Sn4O3S (space group R3, #146) by r2SCAN+rVV10 => bulk elastic modulus 40 GPa
NaBiTeSe (space group R-3m, #166) by r2SCAN's bands fitted to HSE06's (with spin-orbit coupling) => Eg used (HSE06+SOC) 0.96 eV
SrLaAlSiO6 (space group F-43m, #216), temperature: 600 by Boltzmann equation in r2SCAN => orientationally averaged κ_lat at 600 K from r2SCAN 6.6 W m-1 K-1, lattice thermal conductivity along the least conductive direction at 600 K (BTE, r2SCAN) 6.61 W m-1 K-1, lattice thermal conductivity anisotropy ratio κ_max/κ_min at 600 K (BTE, r2SCAN) 1.00, mean relative spectral width of the phonon modes at 600 K from Boltzmann transport theory at the r²SCAN level 3.90 %, fractional contribution of intermode tunnelling to κph at T = 600 K from the phonon Boltzmann equation in r2SCAN 15.00 %
Pb2SnO6 (space group Pnnm, #58) by HSE => calculated Eg 1.00 eV
Mg2Hg (space group P6222), (22-43) surface by r²SCAN => E_vac − EF 3.79 eV
Na2NiTiO4 (space group Pbcm, #57) by r2SCAN+U, with HSE06's ε∞ => highest zone-centre phonon wavenumber with the longitudinal-optical (LO) correction 708 cm-1, static birefringence 2.57
D019 WCo3 (space group P63/mmc, #194) by r2SCAN, Reuss's bound at 300 K => r2SCAN Reuss-averaged bulk modulus at 300 K 237.7 GPa
TmCuZnS3 (space group R3m, #160) by r2SCAN+rVV10 => mean atomic volume 19.3 A^3/atom